vdW-DF gives α-PbO2-type magnesium hydride (initial space group Pca2_1) a total energy with respect to the rutile-type structure of 4.07 meV atom⁻¹.
DFT-LDA gives fluorite-type germanium dioxide a total energy with respect to the rutile-type structure of 665.9 meV atom⁻¹.